crystal	space group	system	theory	cleavage energy [J m-2]
Bi4Sb2STe8	C2/m	sheet, 1 layer	r2SCAN+rVV10	0.3
α-SeSn	-	atomically thin sheet, thickness of 3 layers	rev-vdW-DF2	0.5
SnHgSe2	Cm	sheet, 2 layers	PBE+D3(BJ)	0.5
HfS₂Se₂Sn	Cm, No. 8	atomically thin sheet, thickness 1 layer	LDA	0.3